{"formula": "TiNi2Si6", "sg": "C2/m", "xc": "DFT-PBEsol", "reflectivity at 589 nm [%]": 51.25, "real part of the complex refractive index at 589 nm": 3.966, "optical constant k at λ = 589 nm": 2.807, "real part of the complex refractive index at 193 nm": 1.495, "optical constant k at λ = 193 nm": 2.918}
{"formula": "orthorhombic Nb2V3Ru", "sg": "Cmmm", "xc": "DFT (LDA)", "reflectivity at 589 nm [%]": 64.20, "real part of the complex refractive index at 589 nm": 3.375, "optical constant k at λ = 589 nm": 4.310, "real part of the complex refractive index at 193 nm": 0.887, "optical constant k at λ = 193 nm": 2.643}
{"formula": "rhombohedral Na2ZrTeO6", "sg": "R-3", "case": "tantalum-for-zirconium substitution, substitution level 1/4", "xc": "MGGAC", "reflectivity at 589 nm [%]": 7.296, "real part of the complex refractive index at 589 nm": 1.735, "optical constant k at λ = 589 nm": 0.076, "real part of the complex refractive index at 193 nm": 2.037, "optical constant k at λ = 193 nm": 1.120}
{"formula": "tetragonal Ta3Os", "sg": "P4/mmm", "xc": "DFT-PBEsol", "reflectivity at 589 nm [%]": 51.53, "real part of the complex refractive index at 589 nm": 3.301, "optical constant k at λ = 589 nm": 2.957, "real part of the complex refractive index at 193 nm": 1.593, "optical constant k at λ = 193 nm": 2.951}
{"formula": "tetragonal TaAg3", "sg": "P4/mmm", "xc": "DFT-PBEsol", "reflectivity at 589 nm [%]": 58.54, "optical constant k at λ = 589 nm": 3.550, "real part of the complex refractive index at 193 nm": 1.224}
{"formula": "hexagonal ScPtSn", "sg": "P-62m", "xc": "MS2", "reflectivity at 589 nm [%]": 50.83, "real part of the complex refractive index at 589 nm": 4.263, "optical constant k at λ = 589 nm": 2.642, "real part of the complex refractive index at 193 nm": 1.591, "optical constant k at λ = 193 nm": 2.337}
{"formula": "cubic ordered W0.25Mo0.75", "sg": "Fm-3m", "xc": "DFT (r2SCAN)", "remark": "doubtful: two programs disagree under PBEsol", "reflectivity at 589 nm [%]": 55.69, "real part of the complex refractive index at 589 nm": 4.031, "optical constant k at λ = 589 nm": 3.328, "optical constant k at λ = 193 nm": 3.274}
{"formula": "orthorhombic ordered Cd0.5Hg0.5O", "sg": "Pmmn", "xc": "mBEEF", "reflectivity at 589 nm [%]": 26.40, "real part of the complex refractive index at 589 nm": 2.841, "optical constant k at λ = 589 nm": 0.830, "real part of the complex refractive index at 193 nm": 1.818, "optical constant k at λ = 193 nm": 1.236}
{"formula": "Ca3NiMnO6", "sg": "R-3c", "xc": "r2SCAN0", "remark": "not the ground state", "reflectivity at 589 nm [%]": 10.79, "real part of the complex refractive index at 589 nm": 1.978, "optical constant k at λ = 589 nm": 0.000, "real part of the complex refractive index at 193 nm": 2.708, "optical constant k at λ = 193 nm": 0.434}
{"formula": "tetragonal La4Pt4MgIn", "sg": "P4/m", "xc": "SCAN", "reflectivity at 589 nm [%]": 47.53, "real part of the complex refractive index at 589 nm": 2.324, "optical constant k at λ = 589 nm": 2.582, "real part of the complex refractive index at 193 nm": 1.322, "optical constant k at λ = 193 nm": 2.139}
{"formula": "trigonal Sc2In3AlN6", "sg": "P31m", "case": "oxygen-for-nitrogen substitution (next to 3 In and 1 Sc), 16.7% O doping", "xc": "DFT-PBEsol", "reflectivity at 589 nm [%]": 15.57, "real part of the complex refractive index at 589 nm": 2.262, "optical constant k at λ = 589 nm": 0.277, "real part of the complex refractive index at 193 nm": 1.886, "optical constant k at λ = 193 nm": 1.764}
{"formula": "monoclinic NiPd2Si4", "sg": "C2/m", "xc": "DFT (r2SCAN)", "reflectivity at 589 nm [%]": 53.98, "real part of the complex refractive index at 589 nm": 3.384, "optical constant k at λ = 589 nm": 3.193, "real part of the complex refractive index at 193 nm": 1.608, "optical constant k at λ = 193 nm": 2.327}
{"formula": "Nb5Ru", "sg": "Cmmm", "xc": "DFT-PBEsol", "reflectivity at 589 nm [%]": 67.88, "optical constant k at λ = 589 nm": 4.597, "real part of the complex refractive index at 193 nm": 0.961, "optical constant k at λ = 193 nm": 2.761}
{"formula": "orthorhombic Sn2S2TeSe", "sg": "Pmc21", "xc": "rev-vdW-DF2", "reflectivity at 589 nm [%]": 34.51, "real part of the complex refractive index at 589 nm": 3.122, "optical constant k at λ = 589 nm": 1.441, "real part of the complex refractive index at 193 nm": 1.344, "optical constant k at λ = 193 nm": 2.267}
{"formula": "orthorhombic UMnO4", "sg": "Imma", "case": "neutral manganese vacancy, 24-site supercell", "xc": "TASK", "reflectivity at 589 nm [%]": 22.65, "real part of the complex refractive index at 589 nm": 2.688, "optical constant k at λ = 589 nm": 0.547, "real part of the complex refractive index at 193 nm": 1.799, "optical constant k at λ = 193 nm": 1.167}
{"formula": "cubic ordered Mg0.75Cd1.25Si", "sg": "P-43m", "xc": "DFT-PBEsol", "reflectivity at 589 nm [%]": 59.50, "optical constant k at λ = 589 nm": 3.585, "optical constant k at λ = 193 nm": 1.963}